DFT results

At the r2SCAN on r2SCAN+rVV10 geometries level, a surface P atom (bonded to 3 In, and to Si of the adsorbate; 0.4 Å below the adsorbate-free surface's top heavy atom) beside reacted Si2Cl6 (split into Cl5Si2 (on P) and Cl (on In)) on clean InP(110) slab (adsorption density 0.68 nm⁻²) (remark: other products may be lower) shows a ground-state Bader charge of P of -1.20 e and a final-state Bader charge of P, including the core-hole charge of -1.13 e.
According to r²SCAN, a nearest-neighbor V_Ga–S_P pair in zinc blende gallium phosphide [F-43m] (defect charge of -2) has a mean QTAIM charge q(P) of 3 atoms 2.8 Å from the centre of the defect of -0.68 e, a mean QTAIM charge q(Ga) of 3 atoms 3.0 Å from the centre of the defect of 0.88 e, a mean QTAIM charge q(Ga) of 6 atoms 4.0 Å from the centre of the defect of 0.77 e and a mean QTAIM charge q(Ga) of 3 atoms 4.8 Å from the centre of the defect of 0.78 e.